Computed values

crystal & space group & case & method & result \\
\hline
triclinic MgZnGeSe$_{3}$S & P1 & - & WC & directionally averaged hole effective mass (harmonic mean) 0.342 mₑ; enthalpy of mixing ΔH$_{mix}$ from the I-4 end members MgZnGeS$_{4}$ and MgZnGeSe$_{4}$ 2.965 meV per atom \\
monoclinic NaLiCa$_{2}$AsP & Pm & 2 + 2 superlattice & PET-OMat-S (machine-learned potential) & volume 25 Å^3/atom \\